formula  space group  case  theory  remark  surface energy [J/m^2]
Au-Ag-Sn compound Au4AgSn  C2/m  (0 1 0) surface, 13.2 Å film  PBEsol  -  1.11
(1 1 0)-oriented Fe2GeSi surface  P4/mmm  9.9 Å film  LDA  doubtful: it includes the strain energy of another functional's geometry  1.78
(1 0 0)-oriented LaPtBN surface  P4/nmm  5.7 Å film  PET-OMAD-S (machine-learned potential)  -  1.44
Sc2SbSe  Pnma  (001) surface, 6.7 Å film  PBEsol  -  1.37
Co-Ni compound Co4Ni3  Immm  (1 0 0) surface, 6.1 Å film  SevenNet-l3i5 (machine-learned potential)  -  2.90
calcium nickel oxide CaNi2O5  Pmmn  (1 0 0) surface, 3.6 Å film  PET-OMat-S (machine-learned potential)  -  0.56
silver cobalt fluoride AgCoF4  Cmmm  (0 1 0) surface, 14.5 Å film  r2SCAN  not the ground state  0.22
Pt2Si3  P63/mmc  (10-10) surface, 10.1 Å film  SevenNet-l3i5 (machine-learned potential)  -  1.37
Mg3YCu3  P63/m  (0001) surface, 8.7 Å film  HSE06  doubtful: it includes the strain energy of another functional's geometry  0.99
(1 0 0)-oriented YCuBC surface  P4/nmm  7.1 Å film  HSE06  doubtful: it includes the strain energy of another functional's geometry  2.00
ScBiSe  P4/nmm  (110) surface, 5.4 Å film  PET-OMAD-S (machine-learned potential)  -  0.48
Rh4Cu  I4/m  (110) surface, 12.6 Å film  MACE-MPA-0 (machine-learned potential)  -  2.58
rubidium potassium rhodium fluoride Rb2KRhF6  Fm-3m  (1 1 0) surface, 12.6 Å film  vdW-DF3-opt1  doubtful: it includes the strain energy of another functional's geometry  0.43
calcium zinc germanide Ca5Zn4Ge  P4/mmm  (1 1 0) surface, 10.1 Å film  PBEsol  -  0.74
Sr-La-In compound SrLa5In4  P4/mmm  (1 1 0) surface, 5.5 Å film  r2SCAN+D3(BJ)-ATM+SOC  doubtful: it includes the strain energy of another functional's geometry  0.79
Ta-Pt-Al compound TaPtAl  F-43m  (1 1 0) surface, 19.1 Å film  PBEsol  -  2.61
(0 1 0)-oriented Y6P5As surface  C2/m  17.9 Å film  r2SCAN  -  1.64
Hf2Co3Ge  P63/mmc  (10-10) surface, 12.9 Å film  MACE-MPA-0 (machine-learned potential)  -  2.30
rock-salt ThC  Fm-3m  (001) surface, 10.6 Å film  rMS-RPBEl  doubtful: it includes the strain energy of another functional's geometry  0.81
Ru-Pt compound Ru3Pt5  P4/mmm  (1 1 0) surface, 5.8 Å film  r2SCAN  -  2.47
BaLa2Se3  P-3m1  (10-10) surface, 7.5 Å film  AM05  doubtful: it includes the strain energy of another functional's geometry  1.20
magnesium lead selenide MgPb4Se5  C2/m  (1 1 0) surface, 12.0 Å film  r2SCAN+rVV10+SOC  doubtful: it includes the strain energy of another functional's geometry  0.51
Mg-Pd-Ga compound MgPdGa  Pnma  (0 1 0) surface, 6.3 Å film  PBEsol  -  1.23
K3NbO2S2  Fmm2  (110) surface, 17.2 Å film  HISS  doubtful: it includes the strain energy of another functional's geometry  0.28